Within r²SCAN, GeSi3 (space group C2/m, no. 12) is found to have an elastic Debye temperature θD of 548.8 K.
FeNiSe2 (space group P-3m1) was studied in PBEsol, where its elastic Debye temperature θD equals 324.4 K.
Ga2AsN (space group P-4m2, no. 115) was studied in optB88-vdW, where its elastic Debye temperature θD equals 380.5 K.
YSc2In2N5 (space group C2/m, no. 12) was studied in PBE, where its elastic Debye temperature θD equals 566.7 K.
Within PET-OMAD-S (machine-learned potential), Y2Sc4AlGaN8 (space group Cmmm, no. 65) is found to have an elastic Debye temperature θD of 724.1 K.
Within EAM (force field), TaMo3 (space group Fm-3m, no. 225) is found to have an elastic Debye temperature θD of 395.2 K.
YScSi2O7 (space group C2, no. 5) was studied in PBE, where its elastic Debye temperature θD equals 598.4 K.
Na2K2HCl3 (space group I4/mmm, no. 139) was studied in MACE-MPA-0 (machine-learned potential), where its elastic Debye temperature θD equals 263.6 K.
Ta2AsP (space group Pc, no. 7) was studied in PET-OMat-S (machine-learned potential), where its elastic Debye temperature θD equals 390.3 K.
Mg2CuAuF6 (space group Fm-3m, no. 225) was studied in PET-MAD-S 1.6 (machine-learned potential), where its elastic Debye temperature θD equals 374.3 K.
Within PBEsol, VWSi4 (space group Cmmm) is found to have an elastic Debye temperature θD of 666.1 K.
Pt2AuAg (space group C2/m, no. 12) was studied in PBEsol, where its elastic Debye temperature θD equals 243.3 K.
Within r²SCAN, NiHfO3 (space group R-3, no. 148) is found to have an elastic Debye temperature θD of 446.1 K.
MgCd3Zn4O8 (space group P3m1, no. 156) was studied in MACE-MPA-0+D3(BJ) (machine-learned potential), where its elastic Debye temperature θD equals 304.3 K.
Within PBEsol, TiVC2 (space group P4/mmm, no. 123) is found to have an elastic Debye temperature θD of 976.1 K.
Within PET-OMAD-S (machine-learned potential), Cd3PbSe4 (space group Pm-3m, no. 221) is found to have an elastic Debye temperature θD of 222.4 K.